Computed values

[PBEsol] hunchunite (Au2Pb), (001) in-plane biaxial strain of -0.8% (remark: doubtful: the k-mesh, or the interpolation on it, may be too coarse; without LO-TO splitting): highest Γ-point phonon frequency = 190 cm^-1